Calculated properties

When tetragonal O$_{8}$SnTiZr$_{2}$ (I$\bar{4}$2m) is calculated with HSE, the computed E$_{g}$ (direct) is 3.647 eV.